Calculated properties

GdZn2Ge2 (space group I4/mmm), using the GdCu2Ge2 cell parameters | DFT (r2SCAN) | near-Fermi-level density of states (DOS, window half-width ≈ 0.2 eV): 0.322 states/eV per atom | spin polarization around the Fermi energy: -17.40 % | maximum atom-resolved spin moment: 6.806 μ_B
Sb3InTe6 (space group R3m) | r2SCAN+D3(BJ) | near-Fermi-level density of states (DOS, window half-width ≈ 0.2 eV): 0.035 states/eV per atom
Y5NiTe4 (space group I4/m) | DFT (LDA) | near-Fermi-level density of states (DOS, window half-width ≈ 0.2 eV): 0.741 states/eV per atom
Sr2IrPt3In4 (space group P-4m2), at 6 GPa | hybrid DFT (HSE06) (remark: doubtful) | near-Fermi-level density of states (DOS, window half-width ≈ 0.2 eV): 0.403 states/eV per atom
GaAlNSb (space group P3m1) | r2SCAN+D3(BJ) | near-Fermi-level density of states (DOS, window half-width ≈ 0.2 eV): 0.290 states/eV per atom
SrPdCoAl5 (space group Imm2) | DFT (r2SCAN) | near-Fermi-level density of states (DOS, window half-width ≈ 0.2 eV): 0.453 states/eV per atom | G_VRH: 46.29 GPa | E_Hill: 115.8 GPa | Poisson's ratio νH in the Hill approximation: 0.251 | polycrystalline longitudinal elastic wave velocity vl: 5.609 km s⁻¹ | transverse sound velocity vt of the polycrystalline aggregate: 3.234 km s⁻¹
niobium monoxide (space group Pm-3m), uniaxial [111] strain of -1.5% | DFT (r2SCAN) | near-Fermi-level density of states (DOS, window half-width ≈ 0.2 eV): 0.334 states/eV per atom | energy difference ΔE with respect to the unstrained lattice: 2.890 meV/atom | uniaxial tensile stress (negative in compression): -4.787 GPa
GaSnBi (space group I4mm), +1% biaxial strain parallel to (100), zero out-of-plane strain | optB88-vdW | near-Fermi-level density of states (DOS, window half-width ≈ 0.2 eV): 0.528 states/eV per atom | average band velocity magnitude at EF: 10.44 10⁵ m/s